DFT results

PW91 run on RuCuAl4 in I422 (remark: doubtful: it includes the strain energy of another functional's geometry) finished: formation energy = -0.33 eV/atom